First-principles data

DFT-LDA predicts that the (100) surface of YFe2BSi in I4mm (7.4 Å film) has a density of states within about 0.2 eV of the Fermi energy of 0.858 states/eV per atom, a spin polarization ratio near the Fermi energy of -30.01 % and a highest spin magnetic moment among all atomic sites of 2.158 μ_B. PET-OMat-S (machine-learned potential) predicts that Sr₄Mg₅La in P4/mmm, No. 123 has a mean atomic volume of 35.3 Å^3/atom. r2SCAN meta-GGA predicts that the point defect Hg_In (site 3 of 3) in In₅Ga₂Sb₇ in F222, No. 22 (1 in 15) has a density of states within about 0.4 eV of the Fermi energy of 0.395 states/eV per atom. SCAN predicts that the point defect Ti_Ag× in TiAgAl₂ in P4/mmm, No. 123 (32-atom cell) has a density of states within about 0.4 eV of the Fermi energy of 0.548 states/eV per atom. HSEsol predicts that Rh₂Cu₅ in C2/c, No. 15 has a theoretical bandgap energy of 0.00 eV. HSE06 hybrid DFT predicts that Pb₃S₂Te (010) in C2/c, No. 15 (13.0 Å film) has an E_vac − E_VBM of 5.02 eV. PET-MAD-S 1.6 (machine-learned potential) gives Ir₂RhAl₄ in P2/m, No. 10 a mean atomic volume of 14.8 Å^3/atom. HSE06 hybrid DFT predicts that a (100)-oriented surface of CeS₂ (cerium disulfide) in P4/nmm, No. 129 (12.0 Å film) (remark: doubtful: this k-mesh is coarse for a metal) has an electron affinity of 6.06 eV. r2SCAN+SOC predicts that the point defect V_Ge× (site 9 of 12) in SnGe₁₂Si in R3m, No. 160 (42-atom cell, from the pure elements) (remark: doubtful) has a formation enthalpy of 2.85 eV. r2SCAN meta-GGA gives the point defect V_In× (site 1 of 4) in In₂AlP₂As in P3m1, No. 156 (48-atom cell) a mean radial displacement of the defect's first coordination shell (positive outward) of -0.320 Å and a largest displacement magnitude among host-lattice atoms of 0.346 Å. DFT (PBEsol) gives the point defect V_Ir× (site 1 of 3) in RuIr₅ in Cmmm, No. 65 (36-atom cell) a density of states within about 0.4 eV of the Fermi energy of 0.950 states/eV per atom. r2SCAN+rVV10 predicts that Zn substituting for S in beta-GaS in P63/mmc (1 in 16) has a unit-cell parameter a of 3.599 Å, a c-axis lattice parameter of 15.12 Å, a ⟨d⟩ from the doped site to its 3 NNs of 2.478 Å and a ΔV_atom/V_atom of -1.572 %. SCAN+rVV10 gives the point defect Pt_Au (14-fold site) in Ca₃Au₄Sn in R-3m, No. 166 (1 in 16) a density of states within about 0.4 eV of the Fermi energy of 0.374 states/eV per atom. rSCAN predicts that C substituting for N (site 3 of 6) in Zr3Ti2NbN6 in P3m1 (16.7% C) has a density of states within about 0.4 eV of the Fermi energy of 0.340 states/eV per atom. DFT (PBEsol) predicts that the point defect Mg_Bi (site 1 of 3) in HfZr₃Bi₄ in Pmmn, No. 59 (1 in 16) has a density of states within about 0.4 eV of the Fermi energy of 0.618 states/eV per atom. HSE12s predicts that AuCu₃Al₂ (001) in I4₁/amd, No. 141 (11.5 Å film) has a theoretical bandgap energy of 0.00 eV.